Simulation summary

r²SCAN gives ZnCdS$_2$ [Pmmm] (3 + 3 superlattice) an average bond length from Zn to its 6 closest atoms of 2.578 Å.